Calculated properties

The H_i–V_B pair in c-BN (charge -1, C1 but nearly C3v symmetry, local vibrational mode: the highest of 2, mainly a stretch of N-H) was studied in RPBE at r²SCAN's lattice, where its harmonic vibrational wavenumber equals 2977 cm-1.
The Zn_Ga–Fe_Ga pair in β-Ga2O3 (C2/m) (charge -1, spin 5/2, on the Ga site with 4 O at a mean 1.84 Å and the Ga site with 6 O at a mean 2.00 Å, about C1 symmetry, nucleus: O with 1 Fe at 1.88 Å, 1 Ga at 1.89 Å and 1 Zn at 1.93 Å, 1.88 Å from the atom with the most spin) was studied in HSE06, where its p-projected spin magnetization within the atom's PAW sphere equals 0.162 electrons.
Within r²SCAN+rVV10, the reaction O-H* + (O)2HfCl2* → (O)3HfCl* + HCl (later ligand exchange; following O-H* + HfCl4 → O-HfCl3* + HCl and then O-H* + O-HfCl3* → (O)2HfCl2* + HCl; the grafted Hf is bonded to two O and one OH of the surface) on hydroxyl-terminated α-Al2O3(0001), 15.3 bridging OH per nm² (1.37 nm² supercell) (remark: may be largely strain) is found to have a ZPE(separated products) − ZPE(initial state) of -0.17 eV.
Mg_Si in beta-CSi (3C polytype, charge -1, spin 1/2, about C3v symmetry, nucleus: C with 3 Si at 1.82 to 1.83 Å and 1 Mg at 2.06 Å, 3.44 Å from the atom with the most spin, mean of 3 alike) was studied in HSE06, where its isotropic ¹³C hyperfine coupling constant equals 4.99 MHz, its ¹³C anisotropic hyperfine parameter b (A∥ = a + 2b) equals 4.14 MHz, its net spin within the atom's Voronoi cell equals 0.037 electrons, its N_s↑ − N_s↓ in the atom's PAW sphere equals 0.001 electrons and its p-projected spin magnetization within the atom's PAW sphere equals 0.022 electrons.
Within harmonic transition-state theory on r²SCAN+rVV10//rev-vdW-DF2, Al(N(CH3)2)2(C5H5)_ads → Al(N(CH3)2)(C5H5)_ads + N(CH3)2_ads on the Al-terminated NiAl (100) surface (remark: the same calculation in rev-vdW-DF2 missed its lab check on barriers) is found to have a base-10 logarithm of the reactive sticking coefficient at 300 °C of 0.0.
The reaction SiMe3* → SiMe2* + Me* (further dissociation; following SiMe3(NMe2) → SiMe3* + NMe2*; the grafted Si is bonded to one Rh of the surface) on bare Rh(111) surface (0.99 nm² supercell) was studied in RPBE//r²SCAN+rVV10 (remark: not checked against measurements; its electronic state is in doubt; r2SCAN+rVV10's magnetism here may be an artefact), where its reaction energy equals 0.21 eV and its reaction energy to the product, at the best site found equals 0.03 eV.
The N_i–Ga_Al pair in wurtzite AlN (P63mc) (charge +1, Cs symmetry, atom: the defect's N, with 1 N, 1 Al and 1 Ga as neighbours) was studied in r2SCAN, where its on-site force constant along the stiffest axis (all other atoms fixed) equals 64.4 eV/Å², its self-force constant along the middle principal axis with the rest of the lattice frozen equals 19.0 eV/Å² and its minimum principal value of the onsite force-constant tensor Φ_ii (all other atoms clamped) equals 3.42 eV/Å².
Na_Al in cubic Al8As7Sb (F-43m) (ordered alloy, 16e site, CN = 4 (As), mean bond 2.48 Å) was studied in DD-RSH-CAM, where its nearest-neighbour Na–As distance, charge state -1 equals 2.68 Å, its displacement of Na from the lattice site in charge state -1 equals 0.16 Å, its nearest-neighbour Na–As distance, charge state -2 equals 2.66 Å and its displacement of Na from the lattice site in charge state -2 equals 0.02 Å.
An F atom (bonded to Si, and to Hf of the surface; one of 2 alike) of intact adsorbed SiF4 on HfO2(001) (monoclinic, fluorinated, bridging F: 7.6 nm⁻²) (surface coverage 0.95 nm⁻²) was studied in r²SCAN ΔSCF on r²SCAN+rVV10 geometries (remark: not checked against measurements; one of several forms of this termination; the surface is metastable, as it has a lower form; at best metastable, as a reacted form is lower), where its chemical shift ΔE_b of the fluorine 1s binding energy relative to fluorine bonded to silicon in SiF4 vapour equals -3.11 eV, its initial-state contribution to the F 1s core-level shift relative to F bonded to Si in gas-phase SiF4 equals -0.85 eV and its screening contribution to the F 1s binding energy shift with respect to F bound to Si in gaseous SiF4 equals -2.26 eV.
the reaction CN* → C* + N* on Al-terminated D023-ZrAl3(110) was studied in rev-vdW-DF2 (remark: not checked against measurements), where its ΔE_r (each adsorbed species calculated separately) equals -0.53 eV.
A Zn atom (bonded to 4 O; 3.96 Å from the defect) at interstitial H (charge +1; as a hydroxyl; nearest metals Zn at 2.5 Å, Zn at 2.5 Å, In at 2.6 Å, Zn at 2.9 Å and Zn at 2.9 Å) in a-InZnO (In:Zn = 1:1) was studied in r2SCAN (remark: not checked against measurements; a learned potential made the glass; without the cell's charged background, about 0.2 eV higher per unit of positive charge; with the core hole its sign may differ), where its initial-state ΔBE(Zn 1s) vs. the Zn mean in the defect-free film equals 0.07 eV and its initial-state Zn 1s core-level binding energy shift relative to the same atom in the defect-free structure equals -0.05 eV.
Within HSE06 on r²SCAN geometries, Si_Al at the Al core of the 30° Shockley partial dislocation in cubic AlSb (F-43m) (Burgers vector 1/6⟨112⟩, line along ⟨110⟩, glide plane (111), core structure: glide set, with its core atoms paired along the line, one defect per 17.5 Å of line) (remark: the same calculation in r2SCAN missed its lab check in Si; includes the potential of a charged line, which depends on the cell) is found to have a defect–dislocation interaction energy at defect charge q = +1, with attraction counted as positive of 0.84 eV.
Within r²SCAN+rVV10, polar orthorhombic ZrO2 (space group 29) with cation-site Lu at 6.25% and compensating O vacancies on 1.56% of the O sublattice ((111)-oriented film at 0% epitaxial strain, biaxial, one Zr30Lu2O63 special quasirandom structure, uniform switching through the t-phase) (remark: this method missed its lab check; real films switch at far lower fields) is found to have an intrinsic E_c from the steepest slope of the path (forward) of 7.9 MV/cm and a backward intrinsic coercive field (maximum-slope estimate from the switching path) of 7.0 MV/cm.
Within HSE06-D3//r²SCAN+rVV10, a substrate-free MoS2 monolayer with sulfur vacancies on 1/16 of its top-face S sites and adsorbed Mo(CO)6 (undissociated, 0.72 molecules/nm²) (remark: not checked against measurements; at best metastable, as a reacted form is lower in r2SCAN+rVV10) is found to have a binding energy to the surface (negative if bound) of -0.69 eV.
Within r2SCAN, Si on In's site next to Si on In's site in bixbyite In2O3 (Ia-3) (in its lowest form at each charge) (remark: not checked against measurements) is found to have an algebraically smallest eigenvalue of P_ij, the elastic dipole tensor, in the +2 charge state with E_F at the valence-band edge (positive if the crystal expands) of -25.9 eV, an intermediate principal value of the elastic dipole tensor (positive = expansive) for charge state +2, Fermi level at the VBM of -19.7 eV and a largest eigenvalue of the defect force-dipole tensor at charge +2, with the Fermi level at the valence band edge (positive when the defect expands the lattice) of -11.1 eV.
The band of the Si-O stretch of OH bonded to Hf and Si (one mode per cell) at the reacting site after the step O-H* + O-Hf(OMe)3* → (O)2Hf(OMe)2* + MeOH (earlier: Hf(OMe)4 monomer binds at O-H and loses OMe as MeOH) on SiO2 (amorphous, surface OH: 4.1 nm⁻²) (1.5 nm² surface cell) was studied in PBEsol (remark: not checked against measurements; one small patch, and a learned potential made the glass; the product may have lower forms; rough, from few k-points), where its absolute IR intensity A per cell (E ∥ surface, both directions summed) equals 270 km/mol.
Within rev-vdW-DF2//r²SCAN+rVV10, the reaction 1/2 Br2(g) → Br(surface) on initially bare Pd(111), after adsorbing 15.3 Br per nm² (0.79 nm² cell) (remark: r2SCAN+rVV10 missed its lab check; a rebuilt layer, which a real surface needn't reach; its electronic state is in doubt; r2SCAN+rVV10's magnetism here may be an artefact) is found to have a cumulative average reaction energy up to this coverage, starting from zero of -0.98 eV and a mean reaction energy between 11.5 nm⁻² and this coverage of -0.47 eV.
Within HSE06, N on O's site near the interface of amorphous HfO2 on amorphous SiO2 (1.3 Å into the amorphous HfO2 from interface 1, at a site bonded to 3 Hf) (remark: one site in one model; includes a wider rearrangement of the stack; not converged with the cell's size; an unsure charge correction; this method missed its lab check) is found to have an effective Hubbard correlation energy U of the defect at charge +2 of 1.24 eV.
Within r²SCAN ΔSCF on HSE06 geometries, a Zn atom (bonded to 2 O at 2.07 to 2.19 Å and 1 Hf at 3.23 Å; 1.7 Å from the defect's centre; 1.9 Å into the amorphous HfO2 from the interface) at an O vacancy (charge 0; 3.1 Å into the amorphous HfO2 from the interface) in a stack of amorphous InGaZn4O7 with an amorphous HfO2 overlayer (remark: atoms' shifts narrowly missed their lab check; one small model of the interface; includes a wider rearrangement of the stack; includes this model's interface dipole) is found to have a Zn 2p core-electron binding energy shift (ΔCEBE), zeroed at the interior average of the amorphous InGaZn4O7 film without the defect of -0.65 eV.
Within transition-state theory with Eckart tunneling on r²SCAN-D4//ωB97X-D3(BJ), the gas-phase abstraction Cu(P(CH3)3)(acac) + OH → Cu(CH3C(O)CHC(CH2)O)(P(CH3)3) + H2O (acac: acetylacetonate) (remark: not checked against measurements) is found to have a log10 k at 100 °C (high-pressure limit, k in cm³ molecule⁻¹ s⁻¹) of -9.3, a log10 k at 200 °C (high-pressure limit, k in cm³ molecule⁻¹ s⁻¹) of -9.7, a log10 k at 300 °C (high-pressure limit, k in cm³ molecule⁻¹ s⁻¹) of -10.1 and a log10 k at 400 °C (high-pressure limit, k in cm³ molecule⁻¹ s⁻¹) of -10.5.
Ag_6 on β-Si3N4(10-10) (4.5 NH2 nm⁻² and 4.5 NH nm⁻²) (no chemical reaction with the support) was studied in HSE06+D3(BJ)//r²SCAN+rVV10 (remark: the same calculation in r2SCAN+rVV10 missed its lab check; may include a change of the surface itself), where its ΔE(upright or heaped − flat-lying) equals -0.07 eV.
Within CCSD(T)//ωB97X-D3(BJ), the gas-phase ion-pair formation e⁻ + MoOCl(NMe2) → MoOCl⁻ + NMe2⁺ (rearranged) + e⁻ (remark: not checked against measurements; some of this molecule's thresholds have a large triples correction; a ground state's spin is unsure) is found to have a 0 K thermochemical threshold energy of 7.63 eV.
Within r2SCAN, a Ga atom (bonded to 4 O; 3.06 Å from the defect) at interstitial H (charge -1; as H on metal; nearest metals Zn at 1.6 Å, Zn at 1.8 Å, Ga at 3.1 Å, Ga at 3.1 Å and Zn at 3.3 Å) in amorphous Ga-Zn oxide (Ga:Zn = 1:1) (remark: such values missed their lab check; a learned potential made the glass; usually not the lowest form at this charge) is found to have a C_Q(⁷¹Ga) of -15.9 MHz and an electric-field-gradient (EFG) asymmetry η of 0.41.
An ordered monolayer of the amine C6H7N (R-NH2 → RNH2*, R = phenyl) on clean RuO2(110) (2-molecule cell, 5.1 molecules/nm²) was studied in optB88-vdW on rev-vdW-DF2 geometries (remark: this kind of calculation missed its lab check; r2SCAN+rVV10's magnetism here may be an artefact; such changes were mostly too negative; noisy by about 0.05 eV; without spin, though the layer may be magnetic), where its ΔΦ equals -2.18 eV.